Simulation summary

formula & space group & theory & result \\
\hline
orthorhombic CaGdCuSeS$_{2}$ & Cmcm, No. 63 & r2SCAN & shortest Cu–S distance 2.30 angstrom; shortest Cu–Se distance 2.47 angstrom; shortest Gd–S distance 2.76 angstrom; shortest Ca–S distance 2.93 angstrom \\
orthorhombic BiO$_{2}$ & Pnna, No. 52 & r2SCAN & electron DOS mass m$_{de}$ 1.6 m₀; electron effective density of states (Nc) at 300 K 5.3e+19 per cm³; CB1–CB2 separation 0.03 eV; m$_{h}$ 6.1 m₀; m*$_{DOS}$,h 12 m₀; 300 K effective density of valence-band states N$_{V}$ 1.1e+21 per cm³ \\
tetragonal Ni$_{2}$Pd$_{3}$Cu & P4/mmm, No. 123 & r2SCAN & average Bader charge of Ni 0.29 e; average Bader charge of Pd -0.27 e; average Bader charge of Cu 0.23 e \\
tetragonal Ac$_{2}$CoFeO$_{6}$ & P4/mmm, No. 123 & r²SCAN+U & E$_{f}$ -2.70 eV atom⁻¹ \\
orthorhombic Tl$_{5}$PS$_{4}$Cl$_{2}$ & Amm2, No. 38 & r²SCAN+rVV10 & energy above the convex hull 44 meV per atom; cohesive energy of the solid 3.22 eV atom⁻¹; ρ 6.09 g/cc; formation energy E$_{f}$ calculated with spin–orbit coupling (SOC) -0.637 eV atom⁻¹ \\
monoclinic TaPdPt$_{4}$ & C2/m, No. 12 & r2SCAN & mean Bader basin volume V$_{Bader}$ of Ta 11.7 Å³; mean Bader basin volume V$_{Bader}$ of Pd 14.2 Å³; mean Bader basin volume V$_{Bader}$ of Pt 16.7 Å³ \\
tetragonal ThCoSi$_{3}$ & I4mm, No. 107 & r2SCAN & maximum ρλ over the transport axes 32.5 ×10⁻¹⁶ Ω m² \\
cubic CdThF$_{6}$ & Fm$\bar{3}$m, No. 225 & HSE06 & computed bandgap 7.48 eV \\
tetragonal ordered Ni$_{7}$Ga$_{0.5}$Al$_{0.5}$ & P4/mmm, No. 123 & r2SCAN & bulk elastic modulus 209 GPa \\
monoclinic SrRhBi & P2$_{1}$/c, No. 14 & r²SCAN+rVV10 & V/N 27.1 Å3/atom \\
tetragonal Zr$_{2}$In$_{3}$ & P4/m, No. 83 & r2SCAN & ħω_p (intraband, unscreened) 3.54 eV; smallest principal Drude plasma energy ħω_p 2.79 eV; lowest-energy plasmon 13.77 eV; α$_{s}$ (opaque sample) 46 %; daylight transmission at 10 nm thickness 22 %; hyperbolic spectral bandwidth Δ(ħω) 0.00 eV \\
rhombohedral Mg$_{9}$Ge$_{5}$ & R$\bar{3}$, No. 148 & r2SCAN & bulk elastic modulus 57 GPa \\
Y4RhSnGe4 & C2/m & r2SCAN & average Bader charge of Y 1.60 e; average Bader charge of Rh -1.01 e; average Bader charge of Sn -0.63 e; average Bader charge of Ge -1.19 e \\
FeGaCl5 & C2/c & r²SCAN+U+rVV10 & average spin moment m$_{s}$ per Fe site including the moments it induces 4 μB \\
BaSr2AlO4F & I4/mcm & HSE06 & computed bandgap 6.12 eV \\
Ca3Ni2Zn7 & R-3m & r2SCAN & volume-specific absorption cross-section σ$_{abs}$/V of a small sphere in H₂O (400–700 nm) 20 μm²/μm³; volume-specific absorption cross-section σ$_{abs}$/V of a small sphere in H₂O (700–1350 nm) 4.3 μm²/μm³ \\